Within r2SCAN, CaLaSi2 (space group Cmcm) is found to have a calculated density of 3.925 g/cc, a mean nearest-neighbour (NN) spacing of 2.768 Å, a cell parameter a of 4.565 Å, a b lattice parameter of 13.17 Å, a c of 6.620 Å and a ⟨d⟩ from the Ca site to its 6 NNs of 3.137 Å.